First-principles data

Formula	Case	Functional	Remark	Result
(111) surface of germanium with every outermost atom terminated by a single hydrogen atom	etch step (*Ge)SiHCl2 → *GeH + SiCl2(g) (SiCl2 leaving), simulation box with 1.25 nm² in-plane area	transition-state theory on HSE06-D3(BJ)//r²SCAN+rVV10 with a ωB97M-V cluster correction	r2SCAN+rVV10 missed its lab check on barriers	decadic logarithm of the rate coefficient in s⁻¹ for passage over the barrier at 25 °C -23.7; decadic logarithm of the rate coefficient in s⁻¹ for passage over the barrier at 250 °C -7.9; decadic logarithm of the rate coefficient in s⁻¹ for passage over the barrier at 600 °C 0.6
amorphous SiO2 with 4.1 OH per nm²	reaction O-H* + O-Sn(OH)3* → (O)2Sn(OH)2* + H2O (condensation; following O-H* + SnCl4 → O-SnCl3* + HCl and then O-SnCl3* + H2O → O-SnCl2(OH)* + HCl and then O-SnCl2(OH)* + H2O → O-SnCl(OH)2* + HCl and then O-SnCl(OH)2* + H2O → O-Sn(OH)3* + HCl; the grafted Sn is bonded to one O and one OH of the surface), 1.45 nm² cell	transition-state theory on HSE06-D3(BJ)//r²SCAN+rVV10 with a CCSD(T) cluster correction	not checked against measurements; one patch of a glass that a learned potential made	decadic logarithm of the unimolecular rate constant in s⁻¹ for barrier crossing at 100 °C 7.0; decadic logarithm of the unimolecular rate constant in s⁻¹ for barrier crossing at 200 °C 8.1; decadic logarithm of the unimolecular rate constant in s⁻¹ for barrier crossing at 300 °C 8.9; decadic logarithm of the unimolecular rate constant in s⁻¹ for barrier crossing at 400 °C 9.4
β-phase Si₃N₄ (0001) surface functionalized with fluorine at 6.0 atoms/nm² and NH at 6.0 groups/nm²	etch step (*N)2(*NH)SiF + HF(g) + H2O(g) → (*N)(*NH)SiF2 + *NH + H2O(g) (HF breaking the Si-N back bond (to *N), with H2O as the proton's relay), simulation box with 1.50 nm² in-plane area	transition-state theory on r²SCAN+rVV10	this method missed its lab check on barriers	common logarithm of the rate coefficient in s⁻¹ for crossing the barrier from the adsorbed state at 25 °C -9.1; common logarithm of the rate coefficient in s⁻¹ for crossing the barrier from the adsorbed state at 250 °C -0.8; common logarithm of the rate coefficient in s⁻¹ for crossing the barrier from the adsorbed state at 600 °C 3.5
Si(111) with hydrogen termination	reaction GeH3SiH3(g) + H* → GeH3* + SiH4(g) (exchange with a surface group; the molecule's Ge atom gives one of its own H atoms to the leaving group, and takes the surface's) at a surface Si atom, simulation box cross-sectional area: 1.15 nm2	transition-state theory on HSE06-D3(BJ)//r²SCAN+rVV10 with a ωB97M-V cluster correction	not checked against measurements	common logarithm of the rate coefficient in s⁻¹ for reaction from the adsorbed state at T = 800 °C 5.9